WC predicts that orthorhombic Al6Rh3WNb2 in Cmmm (remark: doubtful: it includes the strain energy of another functional's geometry) has an energy of mixing from NbRhAl2 and WRhAl2 in the P4/mmm structure of -4.235 meV/atom.